Calculated properties

We ran LAK on Sb substituting for Si in TiTaSi2 in Immm (1 in 16) (remark: doubtful: it includes the strain energy of another functional's geometry) and found that its substitution energy is 1.1 eV.
When the (010) surface of Sb2SeTe2 in C2/m (8.4 Å film) is calculated with DFT (PBE), the electron affinity is 4.0 eV.
When Sn-site In in gamma-stannous fluoride in P41212, #92 (on 1 of 8 sublattice sites) is calculated with DFT (PBEsol), the substitution energy is 1.1 eV.
When the (10-10) surface of Sc2VN3 in P-3m1 (5.2 Å film) is calculated with DFT (LDA), the surface energy is 2.8 J/m2.
When TiSnO4 in I-4m2, #119 is calculated with DFT (PBEsol), the volume is 13 Å³/atom.
We ran DFT (PBEsol) on ordered AgAl0.75Ga0.25O2 in R-3m, #166 and found that its shear modulus (Hill average) is 59.93 GPa, its Young's modulus (Hill average) is 160.7 GPa, its elastic constant C11 is 287.6 GPa, its elastic constant C12 is 89.12 GPa, its elastic constant C13 is 77.05 GPa and its elastic constant C33 is 482.0 GPa.
We ran MACE-MPA-0 (machine-learned potential) on ThAl2Pt in Cmcm, #63 and found that its shear modulus (Hill average) is 40.20 GPa, its Young's modulus (Hill average) is 107.5 GPa, its highest zone-centre vibration of the computed cell is 285.3 cm⁻¹, its Poisson's ratio (Hill average) is 0.338, its longitudinal speed of sound in a polycrystal is 4.075 km/s and its transverse speed of sound in a polycrystal is 2.017 km/s.
We ran DFT (PBEsol) on ordered SrCaSn0.25Ge0.75 in Pm, #6 and found that its density is 3.803 g/cm³, its mean distance to the nearest neighbour is 3.130 Å, its lattice constant a is 8.108 Å, its lattice constant b is 4.975 Å, its lattice constant c is 9.173 Å and its β of the conventional cell is 90.67 °.
We ran DFT (PBEsol) on ordered In0.5Ga1.5NAs in Pm, #6 and found that its formation energy is -0.1 eV/atom.
When AlB2N3 (100) in I-4m2, #119 (d_slab = 4.1 Å) is calculated with PW91, the electron affinity is 5.2 eV.
When CoAuPb4 (100) in I422, #97 (d_slab = 10.3 Å) is calculated with DFT (PBEsol), the density of states within about 0.2 eV of the Fermi level is 0.746 states/eV per atom.
We ran DFT (LDA) on Si3Ge3N8 in R-3m and found that its hole mass (harmonic mean over directions) is 0.661 m_e and its highest zone-centre vibration of the computed cell is 892.9 cm⁻¹.
When a 2D slab of HfZrVTe6 in Cm, #8 (1 layer thick) is calculated with PBE+D3(BJ), the work function is 4.9 eV.
When wurtzite cadmium telluride (10-10) in P63mc, #186 (d_slab = 7.9 Å) is calculated with DFT (PBE), the ionization energy is 5.3 eV. When CdTe (F-43m) is measured, the ionisation energy is 5.7 eV.
We ran HSE06@PBE on GaAlS3 (001) in C2/m, #12 (d_slab = 6.9 Å) and found that its ionization energy is 7.3 eV.
When ordered Mg1.5Cd0.5PbO4 in R-3m, #166 is calculated with PBE+D3(BJ) (remark: doubtful: it includes the strain energy of another functional's geometry), the energy of mixing from Cd2PbO4 and Mg2PbO4 in the Fd-3m structure is 29.98 meV/atom.
We ran DFT (PBEsol) on neutral Ge on the Te site (next to 3 Bi and 3 Sb) in a sheet of GeBiSbTe4 (cell size N_atoms = 28) (remark: doubtful) and found that its work function is 4.8 eV.
We ran PET-OMAD-S (machine-learned potential) on ordered LiAl0.5Ga0.5I4 in I-42m, #121 (remark: doubtful: it includes the strain energy of another functional's geometry) and found that its formation energy is -0.7 eV/atom.
We ran DFT (PBE) on ordered Cd0.5Zn0.5Se0.5Te0.5 (11-20) in R3m, #160 (d_slab = 8.6 Å) and found that its ionization energy is 5.5 eV.
When β-germanium nitride (0001) (d_slab = 4.7 Å) is calculated with DFT (PBEsol) (remark: doubtful: it includes the strain energy of another functional's geometry), the surface energy is 2.2 J/m2.
We ran r2SCAN+D3(BJ) on ordered WSe0.5Te1.5 in Pm, #6 and found that its density of states within about 0.4 eV of the Fermi level is 0.223 states/eV per atom.
When ordered Si0.5Ge0.375Sn0.125 in P3m1, #156 is calculated with WC, the density of states within about 0.4 eV of the Fermi level is 0.109 states/eV per atom.
We ran BLYP on Ti-site Nb in TiGeO4 in C2/c, #15 (on 1 of 4 sublattice sites) and found that its net spin moment of the cell is 1 μB and its largest spin moment on one atom is 0.257 μB.
We ran DFT (PBEsol) on neutral Li on the Cu site (site 1 of 2) in LiCu3 in I4/mmm, #139 (cell size N_atoms = 32) (remark: doubtful) and found that its density of states within about 0.4 eV of the Fermi level is 0.312 states/eV per atom.
We ran HSE06@PBE on Al3PAs2 (100) in I-4m2, #119 (d_slab = 3.9 Å) and found that its ionization energy is 6.2 eV.
When ordered Cd0.25Zn0.75O (11-20) in P3m1, #156 (d_slab = 8.2 Å) is calculated with DFT (r2SCAN), the electron affinity is 4.7 eV.
We ran DFT (PBEsol) on wurtzite zinc telluride (10-10) (d_slab = 3.7 Å) and found that its ionization energy is 5.4 eV. In the lab, ZnTe (cubic) shows an ionisation energy of 5.76 eV (298 K, photoelectric threshold).
We ran DFT (PBEsol) on C40 tantalum disilicide (0001) in P6422, #181 (d_slab = 6.6 Å) and found that its surface energy is 2.6 J/m2.
We ran DFT (r2SCAN) on Nb-site Ta in TiNbN2 in I41/amd, #141 (25% Ta doping) and found that its density of states within about 0.4 eV of the Fermi level is 0.454 states/eV per atom.
When a slab cut parallel to the (001) plane of titanium disilicide (thickness of about 9 Å, with substitution of the outermost Ti by Ta) is calculated with DFT (PBEsol), the work function is 4.0 eV.
When NaInS2 in R-3m, #166 is calculated with DFT (r2SCAN) (remark: doubtful), the hole mass (harmonic mean over directions) is 0.786 m_e.
We ran revPBE on TaTiC2 (110) in P4/mmm, #123 (d_slab = 4.4 Å) and found that its work function is 3.3 eV.